Formula	System	Functional	Remark	Result
amorphous ternary oxide containing indium and gallium in a mole ratio of 1 to 1	Ga atom (bonded to 5 O at 1.87 to 2.11 Å), defect-free quenched configuration #7	r²SCAN	such values missed their lab check; a learned potential made the glass	quadrupole coupling C_Q of ⁷¹Ga -28.0 MHz; field-gradient asymmetry η 0.46
GaAs(110) slab, initially bare, with O surface coverage of 0.7 atoms per square nanometre	reaction 1/2 O2(g) → O(surface), 1.35 nm² supercell	HSE06//r²SCAN+rVV10	r2SCAN+rVV10 missed its lab check on metals; a rebuilt layer, which a real surface needn't reach	mean reaction energy (from zero up to this coverage) -1.50 eV